DFT (PBEsol) predicts that tetragonal potassium hexafluoroantimonate(V) (#132) (at 10 GPa) has a mean electron mass of 0.85 electron masses.

DFT (PBEsol) gives monoclinic HfVO4 (#14) a net moment of 0.2 μB per atom.

DFT (PBEsol) predicts that rhombohedral AlBN2 (#160) (+1% biaxial strain parallel to (0001)) has a volume of 8 Å³ per atom.

DFT (r2SCAN) gives monoclinic Au3Ag4In5 (#8) (-2.25% biaxial strain parallel to (010)) a volume of 20 Å³ per atom.

DFT (PBE) gives orthorhombic Ni2InSb (#31) a density of states within about 0.2 eV of the Fermi level of 0.365 states/eV per atom.

HSE06@PBE gives a two-dimensional crystal of ordered GaSe0.5S0.5 (remark: doubtful) an electron affinity of 3.4 eV.

rev-vdW-DF2 predicts that monoclinic Ru2PtNi (#10) has a density of states within about 0.2 eV of the Fermi level of 1.540 states/eV per atom and a mean Fermi velocity of 3.043 10⁵ m/s.

LAK predicts that orthorhombic SrCdSn2 (#38) (remark: doubtful: it includes the strain energy of another functional's geometry) has an energy of formation of -0.2 eV per atom.

MACE-MPA-0 (machine-learned potential) gives tetragonal RuAl2 (#139) (+0.5% biaxial strain parallel to (001)) a lowest optical phonon at the zone centre (negative if imaginary) of 225.7 cm⁻¹.

DFT (r2SCAN) gives monoclinic Li2TaNbO6 (#5) (+2% biaxial strain parallel to (100)) an energy relative to the unstrained cell of 3.577 meV/atom and a mean in-plane stress, positive in tension of 2.826 GPa.

DFT-LDA gives ZrTa2TiSi4 (Pmm2) a computed band gap of 0.0 eV.

SevenNet-l3i5 (machine-learned potential) predicts that rhombohedral Bi2RuFeO6 (#146) has a shear modulus (Hill average) of 37.26 GPa, a Young's modulus (Hill average) of 99.98 GPa, an elastic constant C11 of 193.7 GPa, an elastic constant C12 of 121.0 GPa, an elastic constant C13 of 76.83 GPa and an elastic constant C33 of 100.3 GPa.

optB88-vdW predicts that merenskyite (palladium ditelluride) has a density of states within about 0.2 eV of the Fermi level of 0.512 states/eV per atom and a mean Fermi velocity of 6.313 10⁵ m/s.

PBEsol+D3 gives rhombohedral Hg2Ge2N3Cl3 (#146) a mean electron mass of 0.12 electron masses.

hybrid DFT (HSE06) gives WZrSe4 (P3m1) a computed band gap of 0.0 eV.

DFT (PBE) gives trigonal La2NAs (#156) a computed band gap of 0.8 eV.